Computed values

Within DFT (PBE), Pb2ZrHfO6 (R3m) is found to have a formation enthalpy of -2.55 eV per atom.
GeVCSn (Pmm2, No. 25) was studied in optB86b-vdW (remark: doubtful: it includes the strain energy of another functional's geometry), where its formation enthalpy equals 0.52 eV per atom.
Within DFT (PBE), Hf4Mo2BN (P-3m1, No. 164) is found to have a formation enthalpy of -0.35 eV per atom.
HgZn2Sn (F-43m, No. 216) was studied in DFT (PBEsol), where its formation enthalpy equals 0.20 eV per atom.
TiSiN2O (Cc, No. 9) was studied in SevenNet-0+D3(BJ) (machine-learned potential), where its formation enthalpy equals -1.77 eV per atom.
Cs2LiSbI6 (Fm-3m) was studied in DFT (PBEsol), where its formation enthalpy equals -1.20 eV per atom.
Within DFT-LDA, Pb2TaSnO6 (Fm-3m, No. 225) (remark: doubtful: it includes the strain energy of another functional's geometry) is found to have a formation enthalpy of -2.03 eV per atom.
W4S5Se3 (P3m1) was studied in PBE+D3(BJ), where its formation enthalpy equals -0.79 eV per atom.
ZrSn3Se8 (P-3m1, No. 164) was studied in DFT-LDA (remark: doubtful: it includes the strain energy of another functional's geometry), where its formation enthalpy equals -0.55 eV per atom.
Hf2N2O (I4/mmm, No. 139) was studied in SevenNet-l3i5 (machine-learned potential), where its formation enthalpy equals -2.27 eV per atom.
ordered Ba0.5Ca0.5TiO3 (P4/mmm, No. 123) was studied in DFT (PBE), where its formation enthalpy equals -3.05 eV per atom.
InSbSe3 (Immm, No. 71) was studied in DFT (PBEsol) (remark: doubtful: it includes the strain energy of another functional's geometry), where its formation enthalpy equals -0.21 eV per atom.
hafnium germanate (Pmn2_1, No. 31) was studied in DFT (PBE), where its formation enthalpy equals -2.53 eV per atom.
Within WC, Ge6SiC5 (Cm, No. 8) (remark: doubtful: it includes the strain energy of another functional's geometry) is found to have a formation enthalpy of 0.70 eV per atom.
Within PET-OMat-S (machine-learned potential), LaMnAu2 (P4/mmm, No. 123) is found to have a formation enthalpy of -0.39 eV per atom.
Within MACE-MPA-0 (machine-learned potential), AlTaO4 (P-6m2) (remark: doubtful: it includes the strain energy of another functional's geometry) is found to have a formation enthalpy of -2.17 eV per atom.
Within DFT-LDA, CoCu3 (P-6m2) (remark: doubtful: it includes the strain energy of another functional's geometry) is found to have a formation enthalpy of 0.12 eV per atom.
Within DFT-LDA, TaMoS4 (Pm, No. 6) (remark: doubtful: it includes the strain energy of another functional's geometry) is found to have a formation enthalpy of -1.15 eV per atom.
Within DFT (PBE), Y9V8Fe2Ge10 (Immm) is found to have a formation enthalpy of -0.53 eV per atom.
Within DFT (PBE), CsLuSeTe (Pmm2) is found to have a formation enthalpy of -1.26 eV per atom.
Within PBE+U, Gd2SCl4 (C2/c, No. 15) is found to have a formation enthalpy of -2.64 eV per atom.
Within MACE-MPA-0+D3(BJ) (machine-learned potential), carbon dioxide (Fd-3m, No. 227) is found to have a formation enthalpy of -0.44 eV per atom.
MoRu2Ni (P-6m2, No. 187) was studied in DFT (PBE), where its formation enthalpy equals 0.12 eV per atom.
Within r2SCAN meta-GGA, K2La2Si3O10 (I4/mmm) is found to have a formation enthalpy of -2.93 eV per atom.
TiVSi4 (Amm2, No. 38) was studied in DFT (PBE) (remark: doubtful: it includes the strain energy of another functional's geometry), where its formation enthalpy equals -0.41 eV per atom.
Within PW91, a freestanding sheet of SnGaSbTe4 (remark: doubtful: it includes the strain energy of another functional's geometry) is found to have a formation enthalpy of -0.16 eV per atom.
Within DFT-LDA, Hf2MoNb2N5 (I4mm, No. 107) (remark: doubtful: it includes the strain energy of another functional's geometry) is found to have a formation enthalpy of -1.54 eV per atom.
CoFe (Imma, No. 74) (starting from the C2/m structure) was studied in PET-OMat-S (machine-learned potential), where its formation enthalpy equals -0.04 eV per atom.
Within DFT-LDA, PbHgS2 (P3m1) is found to have a formation enthalpy of -0.27 eV per atom.
Within revPBE, SrAlS2F (P4/mmm, No. 123) is found to have a formation enthalpy of -1.92 eV per atom.
Within PET-OMat-S (machine-learned potential), BaScInSi2 (Cmmm, No. 65) is found to have a formation enthalpy of -0.31 eV per atom.
lead(II) zirconate (Pnma, No. 62) was studied in DFT (PBEsol), where its formation enthalpy equals -2.56 eV per atom.